Calculated properties

| compound | case | method | Hirshfeld spin density on the OH group | lowest Hirshfeld spin population on one C atom that bears no H | highest Hirshfeld spin population on one C atom that bears no H | net Hirshfeld spin on the oxygen centre with no bonded hydrogen neighbours | lowest CH group spin population (Hirshfeld) | highest Hirshfeld spin density on any one CH group |
|---|---|---|---|---|---|---|---|---|
| gaseous PhCOOH⁺ | doublet, cation of: benzoic acid | ωB97X-D3(BJ) | 0.00 | 0.00 | 0.04 | 0.01 | 0.03 | 0.36 |